Relaxed structures from a DFT study of an N vacancy near the interface of amorphous Al2O3 on amorphous Si3N4

They can include metastable forms and reference structures, such as a clean host or a free molecule. Learned potentials proposed many of the starting structures, and made any amorphous part.

A periodic cell (Al104N143O156Si108, charge +1), relaxed in HSE06:
511
Lattice="11 11 0 -11 11 0 0 0 22.616" pbc="T T T"
Si 0.852 6.197 0.149
Si 0.845 17.194 0.121
O 0.072 4.746 0.248
Si 5.812 12.126 0.209
Si -5.209 12.154 0.249
N -4.425 13.687 0.224
N 6.583 13.678 0.174
O 0.087 15.734 0.212
N 4.447 15.841 0.196
N 4.483 4.843 0.311
N -0.312 1.931 0.406
N -0.292 12.917 0.412
N 0.101 21.236 0.446
O -0.011 7.519 0.513
N 0.101 10.231 0.457
O -0.015 18.519 0.484
Si -0.889 8.883 0.716
Si 5.909 15.191 0.677
Si -0.885 19.88 0.703
N 2.223 3.233 0.834
Al -9.018 9.925 0.786
Al 1.988 9.899 0.77
N 2.249 14.208 0.769
Si -5.037 15.199 0.772
Al -2.299 2.378 0.86
Al -2.226 13.367 0.963
O -2.436 11.572 1.111
O 8.595 11.567 1.092
Si 3.151 12.739 1.073
Si -7.884 12.761 1.127
N 2.157 6.038 1.216
Si 3.093 15.614 1.241
N 2.163 17.044 1.161
Si 3.108 4.617 1.318
Si 3.289 7.313 1.425
N 6.887 9.122 1.386
N -4.135 9.188 1.353
N -9.091 11.634 1.421
N 1.95 11.614 1.357
Si 3.275 18.326 1.382
Si 0.228 0.658 1.517
Si 0.282 11.656 1.521
N -2.299 6.055 1.577
N -2.256 17.015 1.666
N -4.988 11.619 1.844
N 6.069 11.576 1.79
N -8.521 8.688 2.028
N 2.496 8.692 2.036
Si -3.556 10.734 1.99
Si 7.493 10.691 1.97
N -1.494 8.946 2.285
N 6.288 15.69 2.259
N -1.505 19.958 2.258
N -6.326 7.027 2.354
N 4.669 6.999 2.417
N -4.611 15.649 2.36
N -2.342 3.249 2.516
Si -3.04 4.818 2.525
Si 5.855 8.339 2.542
Si -5.13 8.367 2.486
N 4.045 12.886 2.536
Si -2.278 7.429 2.626
N -7.04 12.907 2.616
Si -2.357 18.462 2.623
N -2.192 14.154 2.683
Si -2.889 15.726 2.672
N 3.601 15.491 2.938
N 3.598 4.504 3.033
Si -6.172 11.408 3.091
Si 4.911 11.417 3.052
Si 4.992 16.479 3.123
N -0.109 0.294 3.16
Si 5.062 5.448 3.194
N -6.144 9.574 3.153
N 4.861 9.595 3.169
N -0.086 11.304 3.156
N -3.874 7.499 3.302
N 7.083 7.458 3.353
Si -7.776 9.238 3.467
Si 3.214 9.287 3.471
Si -1.322 10.12 3.577
Si 9.687 10.084 3.587
N -2.926 10.778 3.633
N 8.096 10.753 3.614
Si 3.355 13.939 3.701
Si -7.72 13.955 3.802
N -8.093 10.918 3.901
N 2.887 10.955 3.903
N -1.319 7.022 3.974
Si -9.643 11.744 4.012
Si 1.348 11.814 4.048
N 1.686 13.486 3.977
N -1.517 18.183 4.044
N 0.358 15.904 4.119
N 1.585 2.445 4.163
Si -2.241 3.28 4.217
N -2.86 5.041 4.327
Si -2.141 14.097 4.438
N 5.701 11.817 4.518
N -2.588 15.955 4.452
N -5.407 11.742 4.57
N -0.696 3.959 4.743
N -5.442 5.706 4.748
Si -3.929 6.489 4.662
Si -0.851 16.794 4.689
Si -3.776 17.413 4.716
Si -1.179 5.572 4.831
N -5.32 16.629 4.806
Si -3.796 11.44 4.976
Si 7.287 11.446 4.961
Si 0.712 14.553 4.975
N -8.207 8.761 5.12
N 2.764 8.787 5.119
N -0.941 9.43 5.127
N -0.971 20.467 5.163
N -3.315 13.185 5.297
N 7.955 13.198 5.272
N 4.041 13.812 5.324
N -7.015 13.812 5.403
Si 0.525 3.004 5.492
Si -1.577 7.87 5.486
N -0.761 13.785 5.492
Si -8.233 10.454 5.607
Si 2.757 10.489 5.598
N -9.81 11.142 5.646
Si -1.665 18.934 5.589
N 1.185 11.202 5.672
N -3.316 7.466 5.919
Si -6.113 12.412 5.925
Si 4.947 12.432 5.877
N -3.362 18.455 5.999
N -0.776 6.515 6.222
N -0.731 17.653 6.214
N -3.786 10.298 6.332
N 7.272 10.312 6.326
Si -0.112 10.377 6.334
Si 5.202 5.525 6.441
Si 5.206 16.51 6.411
Si -0.088 21.338 6.353
Si 2.951 7.822 6.491
N 1.515 14.72 6.508
Si 2.976 18.801 6.492
N 1.488 3.803 6.644
N -7.186 11.291 6.639
N 3.88 11.291 6.59
N -6.342 7.216 6.726
N 4.629 7.232 6.72
Si 3.183 14.433 6.682
Si 3.171 3.464 6.767
Si -3.803 13.902 6.814
Si 7.342 13.909 6.791
Si -3.77 8.651 7.05
N -1.248 11.482 7.006
N 3.8 4.965 7.119
Si 7.21 8.662 7.079
N 9.822 11.442 7.096
N 6.167 12.659 7.115
N 3.824 15.928 7.083
N -4.944 12.648 7.194
Si -0.945 13.146 7.158
N 6.369 15.385 7.2
N 1.869 17.703 7.247
Si -0.755 2.058 7.32
N 1.836 6.721 7.267
N -4.704 15.381 7.264
Si -2.626 10.683 7.534
Si 0.157 6.434 7.606
N 0.465 9.4 7.608
Si 8.415 10.666 7.551
Si 0.182 17.48 7.581
N 0.494 20.362 7.622
N -2.204 8.994 7.676
N 8.809 8.967 7.68
N -2.222 2.873 7.812
N -7.778 8.963 7.834
N 3.205 8.987 7.82
N -2.354 13.865 7.817
N 3.545 13.506 8.096
Si 0.905 14.899 8.139
Si -6.408 7.981 8.243
Si 4.574 8.007 8.233
Si -7.451 11.824 8.247
Si 3.568 11.816 8.195
N -7.502 13.523 8.175
Si 0.913 3.907 8.319
Si 2.943 5.85 8.301
Si 2.96 16.814 8.262
N -4.776 8.402 8.537
N 6.2 8.437 8.543
N 0.281 13.35 8.46
N -0.274 16.045 8.483
N -0.285 5.043 8.58
Si -0.827 8.859 8.608
Si -9.14 9.616 8.645
Si 1.841 9.641 8.62
Si -0.809 19.836 8.624
N 0.34 2.353 8.68
N 2.087 11.306 8.799
Si -4.709 12.122 8.831
Si 6.326 12.123 8.776
N -8.913 11.283 8.869
N -0.358 7.348 8.954
N 7.658 11.046 9.041
N -3.36 11.055 9.042
Si -4.924 15.076 9.04
Si 6.111 15.075 8.99
N -0.322 18.335 8.983
N 2.183 15.561 9.078
N 2.2 4.61 9.186
N 4.83 11.493 9.336
N 3.845 6.909 9.4
N -6.198 11.482 9.385
N 3.852 17.866 9.39
Si -2.621 3.256 9.469
N 6.786 13.563 9.501
Si -2.674 14.248 9.475
N -3.424 4.82 9.565
N -4.266 13.561 9.573
Si 3.322 14.402 9.573
N -3.453 15.822 9.574
Si 3.323 3.42 9.659
Si 1.225 12.518 9.669
Si 1.288 1.48 9.814
N -1.036 20.815 9.948
Si -0.407 6.07 10.01
N -1.053 9.801 9.958
N -6.279 15.322 10.028
N 4.732 15.295 9.967
Si -0.383 17.002 9.966
Si -4.766 8.431 10.275
Si 6.225 8.444 10.279
N 1.624 9.141 10.254
N 1.634 20.107 10.275
Si -2.586 10.334 10.426
Si 8.427 10.326 10.43
N 2.397 13.417 10.608
Al -7.89 8.101 10.701
Al 3.102 8.142 10.711
N -8.559 13.413 10.71
N -1.613 3.051 10.844
O -4.668 6.738 10.833
O 6.33 6.755 10.839
N -6.261 9.095 10.824
N 4.74 9.124 10.833
N -1.617 14.073 10.813
Si -3.306 5.732 10.908
Si -6.377 10.84 10.95
Si 4.638 10.871 10.914
Si -3.308 16.737 10.907
O -1.77 6.21 10.973
Si 0.324 10.044 10.951
N 0.313 11.832 10.975
Al 4.605 16.788 11.03
O -1.742 17.133 10.957
Si 0.328 20.995 10.979
N 0.346 0.785 11.084
Al 4.601 5.822 11.063
O 0.741 5.994 11.107
O 0.759 16.902 11.072
N 7.514 9.044 11.182
N -3.494 9.052 11.19
Si -1.111 1.581 11.598
Si -1.125 12.604 11.563
N -2.311 11.434 11.667
N 8.702 11.41 11.684
O 3.31 11.099 11.919
O 3.473 17.887 11.94
O 3.47 6.927 11.954
O -7.694 11.068 11.974
N -5.291 11.441 12.124
N 5.718 11.462 12.097
Al 2.676 12.75 12.306
Al -1.754 3.984 12.444
O -3.32 4.952 12.435
O 0.003 9.569 12.416
Al -8.286 12.732 12.393
Al -1.744 15.028 12.402
O -3.328 15.975 12.441
O -0.045 20.444 12.403
O 4.974 5.18 12.816
Al 0.962 5.808 12.798
O 4.985 16.153 12.788
Al 0.966 16.795 12.774
Al -3.616 11.304 12.884
Al 7.379 11.315 12.885
Al -3.686 8.465 12.969
Al 7.307 8.471 12.967
O -6.97 13.773 13.135
O 4.007 13.767 13.07
O -1.157 2.316 13.204
O -1.148 13.336 13.174
O -0.41 4.7 13.263
Al 4.733 10.26 13.349
O 2 15.426 13.341
O -0.418 15.719 13.265
O 2.013 4.451 13.371
Al -6.261 10.242 13.383
Al 5.372 12.765 13.421
O -4.819 7.234 13.459
O 6.173 7.248 13.475
Al -6.679 7.251 13.471
Al 4.315 7.274 13.493
Al -5.615 12.751 13.453
O 1.164 7.189 13.75
Al -1.055 9.721 13.704
O 1.447 12.696 13.702
O 1.188 18.171 13.733
Al -1.069 20.719 13.7
O 1.463 1.712 13.754
Al -4.499 5.484 13.805
O -2.114 8.269 13.805
Al -4.499 16.497 13.823
O -2.133 19.27 13.814
Al 0.658 3.369 13.937
O -7.048 8.854 13.916
O 3.943 8.883 13.912
O -4.369 9.85 13.884
O 6.627 9.864 13.867
O -3.889 12.774 13.925
O 7.105 12.787 13.915
Al 0.633 14.354 13.906
Al 3.693 15.398 13.927
Al 3.706 4.416 13.965
O -2.243 10.907 14.248
O 8.754 10.909 14.261
O -6.514 11.583 14.482
O 4.489 11.596 14.459
O 3.833 6.184 14.798
Al -2.188 12.712 14.841
O 3.836 17.159 14.772
O 0.28 9.867 14.883
Al 8.81 12.712 14.852
O 0.289 20.872 14.854
Al 0.882 8.208 15.04
Al 0.999 11.537 15.046
Al 0.886 19.204 15.01
O -3.137 5.969 15.08
Al -10.003 11.536 15.073
O 5.957 15.273 15.135
O -3.143 16.97 15.092
O -5.046 15.28 15.158
Al -2.189 7.426 15.404
Al -2.19 18.424 15.406
O -2.249 3.43 15.493
Al -3.529 10.265 15.546
Al 7.471 10.261 15.543
O -2.255 14.42 15.492
O 3.384 14.674 15.643
O -0.497 1.258 15.727
O 0.551 3.579 15.709
O 3.385 3.698 15.681
O -0.498 12.256 15.711
O 0.553 14.559 15.681
O -0.475 18.406 15.948
O -0.48 7.405 15.966
O -8.665 11.123 16.123
O 2.336 11.128 16.104
Al -3.546 4.57 16.173
O 2.194 8.288 16.216
Al -6.741 11.253 16.201
Al 4.259 11.25 16.176
Al -3.534 15.569 16.19
Al 3.093 17.761 16.218
O 2.193 19.283 16.196
Al 3.096 6.771 16.251
O -2.909 8.773 16.331
O 8.093 8.771 16.335
O -4.968 10.696 16.428
O 6.029 10.693 16.412
O -2.835 11.867 16.427
O 8.161 11.872 16.432
Al -6.052 14.462 16.513
Al 4.943 14.453 16.484
O 1.746 5.693 16.607
Al -0.931 14.575 16.645
O 1.747 16.68 16.575
Al -0.94 3.589 16.661
Al 1.972 3.943 16.71
Al 1.974 14.93 16.678
O -6.124 12.76 16.885
O 4.87 12.754 16.874
Al 0.162 6.305 17.191
Al 0.162 17.29 17.166
Al -8.67 9.712 17.273
Al 2.323 9.732 17.275
Al -4.39 12.298 17.283
Al 6.601 12.294 17.276
O 6.8 14.19 17.335
O -1.225 16.192 17.321
O -1.23 5.207 17.352
Al -1.103 11.812 17.357
Al 9.893 11.821 17.369
O -4.19 14.188 17.36
O -4.229 5.679 17.55
O -7.018 10.108 17.595
O 3.979 10.116 17.583
O -4.218 16.668 17.574
O 4.127 17.832 17.641
O 4.135 6.821 17.667
O -1.419 2.504 17.973
O -1.416 13.495 17.967
O -1.467 10.2 18.07
O 9.534 10.2 18.061
O -6.461 15.151 18.103
O 4.526 15.156 18.065
Al -5.179 6.978 18.219
Al 5.831 6.965 18.241
Al -2.824 8.969 18.216
Al 8.179 8.959 18.218
O 1.485 3.43 18.329
O -4.662 8.614 18.308
O 6.338 8.603 18.302
O 1.481 14.423 18.302
O 0.456 0.815 18.385
O 0.461 11.806 18.364
O 1.321 9.281 18.606
Al 5.392 10.094 18.644
O 1.31 20.279 18.595
Al -5.604 10.107 18.657
Al -4.708 15.317 18.748
Al 6.283 15.323 18.712
O 0.794 6.449 18.814
O -2.053 7.462 18.805
O -4.311 11.386 18.839
O 6.681 11.373 18.828
O 0.81 17.445 18.782
O -2.055 18.444 18.82
Al -1.838 5.773 19.328
Al 3.637 6.234 19.306
Al -0.05 10.292 19.284
Al 3.618 17.249 19.279
Al -0.059 21.285 19.275
Al 1.454 1.922 19.435
Al 1.447 12.916 19.419
Al -1.853 16.774 19.378
Al -1.808 3.159 19.536
Al -1.812 14.159 19.522
O -3.113 4.466 19.573
Al 3.978 14.381 19.621
O -3.11 15.468 19.609
O -7.759 12.807 19.719
O 3.234 12.8 19.697
Al -7.006 14.382 19.66
O -0.68 4.482 19.765
O -5.672 6.175 19.824
O -0.684 15.486 19.756
Al 1.241 18.827 19.842
Al 1.076 4.816 19.924
O 5.344 6.163 19.852
Al 1.249 7.834 19.858
Al 1.074 15.812 19.895
O 2.915 15.807 19.948
O 2.923 4.803 19.983
O 3.056 7.73 20.005
O 3.051 18.75 19.986
O 7.974 9.441 20.078
O -3.039 9.454 20.104
O -6.516 10.194 20.176
O 4.486 10.166 20.166
O -5.323 14.429 20.202
O 5.664 14.429 20.157
Al -3.129 11.301 20.305
Al 7.872 11.279 20.284
O 8.079 13.073 20.333
O -0.162 8.787 20.404
O -2.905 13.091 20.363
O -0.166 19.783 20.396
O -1.237 11.257 20.461
O 9.762 11.254 20.457
Al -1.815 8.189 20.593
Al -1.817 19.181 20.598
O 1.379 11.528 20.708
O -9.614 11.551 20.731
O 1.015 3.16 20.933
O 1.001 14.14 20.901
O -1.95 6.458 21.042
Al -7.703 11.376 20.989
Al 3.294 11.35 20.96
O 1.105 17.314 21.133
O -1.956 17.452 21.088
O 1.118 6.311 21.165
Al -6.936 8.732 21.177
Al 4.073 8.708 21.186
Al -3.807 14.4 21.228
Al 7.177 14.404 21.165
O -5.125 8.115 21.464
O 5.875 8.102 21.479
Al -0.093 0.515 21.699
Al -0.089 11.505 21.706
Al -5.717 6.354 21.803
O -4.296 11.091 21.799
O 6.728 11.056 21.786
Al 5.296 6.339 21.86
O -8.144 9.799 21.923
O 2.848 9.77 21.9
O -2.244 3.74 22.18
O -4.219 5.257 22.169
Al 7.035 9.236 22.178
Al -3.962 9.263 22.152
O -4.204 16.271 22.232
O -2.149 8.777 22.282
O -2.244 14.734 22.282
O -2.153 19.785 22.276
Al -2.333 5.486 22.449
N 4.163 12.199 22.404
O 3.886 7.439 22.499
O -7.125 7.456 22.462
N -6.867 12.228 22.455
Al -2.322 16.485 22.526
Si 0.748 3.261 22.581
Si 0.756 14.246 22.557
